{"compound": "NH₂/NH-terminated a-Si₃N₄ (4.3 NH₂ nm⁻², 4.3 NH nm⁻²)", "system": "F atom (in C4F5; bonded to C; F-C 1.31 Å; one of 2 alike) of reacted hexafluorobutadiene (split into C4F5 (on N) and F (on Si)), coverage 0.86 per nm²", "method": "HSE06 ΔSCF on r²SCAN+rVV10 geometries", "remark": "not checked against measurements; one small patch, and a learned potential made the glass; the surface is metastable, as it has a lower form; other products may be lower", "F 1s BE relative to that of F bound to C in C₄F₆ vapor (1.31 Å from the adjacent heavy atom) [eV]": -2.30}
{"compound": "Si(100)-2×1 surface saturated with H–Si–Si–OH dimers, all oriented the same way within a row", "system": "F atom (in CHF2; bonded to C; one of 2 alike) of reacted CF2 (turned into CHF2 (with H from the slab, on O)), coverage 0.85 per nm²", "method": "r²SCAN ΔSCF on r²SCAN+rVV10 geometries", "remark": "not checked against measurements; other products may be lower", "F 1s CLS vs. C-bonded F in gas-phase CF₂ [eV]": -4.09, "F 1s CLS in the initial-state approximation, relative to F bonded to C in isolated CF₂ molecules [eV]": -2.19, "F 1s core-level shift minus its initial-state part, relative to F bonded to C in gas-phase CF₂ [eV]": -1.90}